Calculated properties

With r2SCAN+rVV10 + transition-state theory with a kT/h prefactor, we obtain for a Si dangling bond (backed by three Si, a centre of the Pb family) near the interface of Si0.75Ge0.25(110)/SiO2 interface with Si0.75Ge0.25 pseudomorphically strained to Si (0.9 Å into the Si0.75Ge0.25 from interface 1, total charge 0, reaction: Si• + H2 → Si-H + H) (remark: one path at one site in one model; the released atom ends up bonded, not free; the products have a lower arrangement; the same calculation in HSE06 missed its lab check) a log10(k_rev/s⁻¹) with zero-point energy correction at 125 °C of 6.8 and a log10(k_rev/s⁻¹) with zero-point energy correction at 400 °C of 9.5. With HSE06 + transition-state theory with a kT/h prefactor, we obtain for defect-free O site near the all-amorphous interface of SiO2 on InGaZnO4 (2.2 Å into the amorphous InGaZnO4 from interface 2, total charge +1, reaction: O-H → H on another O, sought towards the channel's middle) (remark: one path at one site in one model; the products have a lower arrangement; not checked against measurements) a log10(k_rev/s⁻¹) with zero-point energy correction at 125 °C of 8.5 and a log10(k_rev/s⁻¹) with zero-point energy correction at 400 °C of 10.5.